Computed values

gaseous CFI⁻, doublet, anion of: fluoroiodomethylene by ωB97X-D3(BJ) => net Hirshfeld charge on the C atom -0.30 e, net Hirshfeld charge on the F atom -0.15 e, net Hirshfeld charge on the I atom -0.54 e, net Hirshfeld spin population at the C site 0.84, net Hirshfeld spin population at the F site 0.12, net Hirshfeld spin population at the I site 0.04